Simulation summary

According to LDA, CO2 in Pa-3 has a ΔE (vs. P42/mnm phase) of -7.89 meV atom⁻¹.